Computed values

Compound  System  Theory  Remark  O 1s BE shift (initial state only) vs. mean O BE of the defect-free film [eV]  Initial-state O 1s core-level binding energy shift relative to the same atom in the defect-free structure [eV]
amorphous GaZnO_x (Ga/Zn = 1/5)  O atom (bonded to 1 Ga and 2 Zn; 2.92 Å from the defect) at an O vacancy holding one H (charge +1; as H on metal; the missing O was bonded to 4 Zn; nearest metals Zn at 1.6 Å, Zn at 2.0 Å, Zn at 2.1 Å, Zn at 2.9 Å and Zn at 3.5 Å)  DFT (r2SCAN)  not checked against measurements; a learned potential made the glass; without the cell's charged background, about 0.2 eV higher per unit of positive charge; with the core hole its sign may differ  -0.06  0.16
amorphous In-Zn oxide (In:Zn = 1:2)  O atom (bonded to 2 In and 2 Zn; 3.50 Å from the defect) at interstitial H (charge -1; as a hydroxyl; nearest metals Zn at 2.3 Å, Zn at 2.4 Å, In at 2.8 Å, Zn at 3.0 Å and In at 3.0 Å)  DFT (r2SCAN)  not checked against measurements; a learned potential made the glass; it may ionize in a larger cell; metals trap two of the electrons, and in HSE06 such forms are almost never as stable as charge +1; without the cell's charged background, about 0.2 eV higher per unit of positive charge; with the core hole its sign may differ  0.29  -0.03
a-In–Ga–Zn–O with cation ratio In:Ga:Zn = 3:2:1  O atom (bonded to 2 In and 1 Ga; 2.88 Å from the defect) at an O vacancy holding one H (charge -1; as H on metal; the missing O was bonded to 1 In, 1 Ga and 1 Zn; nearest metals Zn at 1.9 Å, Ga at 1.9 Å, In at 2.2 Å, Ga at 3.2 Å and In at 3.7 Å)  DFT (r2SCAN)  not checked against measurements; a learned potential made the glass; metals trap two of the electrons, and in HSE06 such forms are almost never as stable as charge +1; without the cell's charged background, about 0.2 eV higher per unit of positive charge; with the core hole its sign may differ  -0.11  -0.07
amorphous InZnO_x (In/Zn = 2/1)  O atom (bonded to 4 In; 2.94 Å from the defect) at an O vacancy holding one H (charge +1; as H on metal; the missing O was bonded to 4 In; nearest metals In at 1.9 Å, In at 2.4 Å, In at 2.4 Å, In at 2.8 Å and Zn at 3.5 Å)  DFT (r2SCAN)  not checked against measurements; a learned potential made the glass; without the cell's charged background, about 0.2 eV higher per unit of positive charge; with the core hole its sign may differ  0.32  0.20
amorphous Ga-Zn oxide (Ga:Zn = 2:1)  O atom (bonded to 3 Ga; 3.14 Å from the defect) at an O vacancy (charge 0; the missing O was bonded to 2 Ga and 1 Zn; nearest metals Ga at 1.4 Å, Ga at 1.7 Å, Zn at 2.1 Å, Ga at 3.5 Å and Ga at 3.8 Å)  DFT (r2SCAN)  not checked against measurements; a learned potential made the glass; with the core hole its sign may differ  0.18  -0.18
amorphous InZnO_x (In/Zn = 5/1)  O atom (neighbours Zn at 2.00 Å (which has 5 O), Zn at 2.02 Å (4 O), Zn at 2.16 Å (5 O), In at 2.18 Å (5 O); 2.75 Å from the defect) at an O vacancy (charge 0; the missing O was bonded to 3 In; nearest metals In at 1.8 Å, In at 1.9 Å, In at 2.2 Å, Zn at 3.4 Å and Zn at 3.5 Å)  DFT (r2SCAN)  not checked against measurements; a learned potential made the glass; it may ionize in a larger cell; includes a lasting rearrangement of the glass; with the core hole its sign may differ  0.03  0.28
amorphous GaZnO_x (Ga/Zn = 1/1)  O atom (bonded to 2 Ga and 1 Zn; 2.84 Å from the defect) at an O vacancy with one H 2.2 Å away (charge -1; as H on metal; the missing O was bonded to 2 Ga and 2 Zn; the metals nearest to the vacant site are Ga at 1.4 Å, Ga at 1.6 Å, Zn at 2.1 Å, Zn at 2.6 Å and Zn at 2.7 Å)  DFT (r2SCAN)  not checked against measurements; a learned potential made the glass; metals trap two of the electrons; without the cell's charged background, about 0.2 eV higher per unit of positive charge; with the core hole its sign may differ  0.12  0.07
Ga2O3 with an amorphous structure  O atom (of a hydroxyl; neighbours Ga at 1.89 Å (which has 4 O), Ga at 2.05 Å (5 O); H at 0.985 Å; 0.99 Å from the defect) at interstitial H (charge -1; as a hydroxyl; nearest metals Ga at 2.3 Å, Ga at 2.3 Å, Ga at 2.4 Å, Ga at 2.5 Å and Ga at 2.9 Å)  DFT (r2SCAN)  not checked against measurements; a learned potential made the glass; metals trap two of the electrons; includes a lasting rearrangement of the glass; without the cell's charged background, about 0.2 eV higher per unit of positive charge; with the core hole its sign may differ  0.53  1.15
amorphous InGaO_x (In/Ga = 2/1)  O atom (neighbours Ga at 1.84 Å (which has 4 O), Ga at 2.05 Å (5 O), In at 2.21 Å (6 O), In at 2.43 Å (6 O); 2.68 Å from the defect) at an O vacancy (charge 0; the missing O was bonded to 1 In and 2 Ga; nearest metals Ga at 1.5 Å, In at 2.1 Å, Ga at 2.1 Å, In at 3.0 Å and In at 3.5 Å)  DFT (r2SCAN)  not checked against measurements; a learned potential made the glass; with the core hole its sign may differ  0.69  0.34
amorphous In-Ga-Zn oxide (In:Ga:Zn = 2:1:3)  O atom (bonded to 2 In and 1 Ga; 2.85 Å from the defect) at interstitial H (charge -1; as a hydroxyl; nearest metals Zn at 2.4 Å, Zn at 2.5 Å, Ga at 2.5 Å, In at 2.8 Å and Ga at 3.0 Å)  DFT (r2SCAN)  not checked against measurements; a learned potential made the glass; metals trap two of the electrons, and in HSE06 such forms are almost never as stable as charge +1; includes a lasting rearrangement of the glass; without the cell's charged background, about 0.2 eV higher per unit of positive charge; with the core hole its sign may differ  -0.80  -0.07
amorphous InGaO_x (In/Ga = 1/1)  O atom (bonded to 1 In and 2 Ga; 3.27 Å from the defect) at an O vacancy with one H 2.1 Å away (charge -1; as H on metal; the missing O was bonded to 3 Ga; the metals nearest to the vacant site are Ga at 1.7 Å, In at 1.7 Å, Ga at 2.7 Å, Ga at 3.3 Å and Ga at 3.4 Å)  DFT (r2SCAN)  not checked against measurements; a learned potential made the glass; metals trap two of the electrons, and in HSE06 such forms are almost never as stable as charge +1; includes a lasting rearrangement of the glass; without the cell's charged background, about 0.2 eV higher per unit of positive charge; with the core hole its sign may differ  0.24  -0.20
amorphous In-Ga oxide (In:Ga = 1:5)  O atom (bonded to 3 Ga; 3.31 Å from the defect) at interstitial H (charge +1; as a hydroxyl; nearest metals Ga at 2.5 Å, Ga at 2.6 Å, In at 2.7 Å, Ga at 3.2 Å and Ga at 3.4 Å)  DFT (r2SCAN)  not checked against measurements; a learned potential made the glass; includes a lasting rearrangement of the glass; without the cell's charged background, about 0.2 eV higher per unit of positive charge; with the core hole its sign may differ  0.68  0.34
amorphous InGaZnO4  O atom (neighbours Ga at 1.83 Å (which has 4 O), Zn at 2.01 Å (4 O), In at 2.11 Å (4 O); 2.61 Å from the defect) at an O vacancy holding one H (charge -1; as H on metal; the missing O was bonded to 1 In, 1 Ga and 1 Zn; nearest metals Ga at 1.7 Å, Zn at 1.7 Å, In at 2.4 Å, Ga at 2.6 Å and In at 2.9 Å)  DFT (r2SCAN)  not checked against measurements; a learned potential made the glass; it may ionize in a larger cell; metals trap two of the electrons, and in HSE06 such forms are almost never as stable as charge +1; without the cell's charged background, about 0.2 eV higher per unit of positive charge; with the core hole its sign may differ  0.20  -0.55
amorphous InGaO_x (In/Ga = 1/2)  O atom (bonded to 2 In and 2 Ga; to 2 In and 1 Ga without the defect; 2.79 Å from the defect) at an O vacancy holding one H (charge -1; as H on metal; the missing O was bonded to 1 In and 2 Ga; nearest metals Ga at 1.7 Å, Ga at 1.9 Å, In at 2.2 Å, In at 3.2 Å and Ga at 3.5 Å)  DFT (r2SCAN)  not checked against measurements; a learned potential made the glass; the structure isn't a minimum in HSE06; metals trap two of the electrons, and in HSE06 such forms are almost never as stable as charge +1; without the cell's charged background, about 0.2 eV higher per unit of positive charge; with the core hole its sign may differ  -0.33  0.27